| crystal | symmetry | theory | remark | heat of formation [eV per atom] |
|---|---|---|---|---|
| tetragonal beryllium telluride (BeTe3) | No. 113 | r2SCAN meta-GGA | doubtful: it includes the strain energy of another functional's geometry | 0.2 |
| CoRu3Si8 | R-3m | BLYP | doubtful: it includes the strain energy of another functional's geometry | -0.1 |
| tetragonal ordered InAs0.5Sb0.5 | No. 115 | PET-MAD-S 1.6 (machine-learned potential) | - | -0.3 |
| monoclinic ordered GaAs0.5Sb0.5 | No. 8 | PET-OMat-S (machine-learned potential) | - | 0.0 |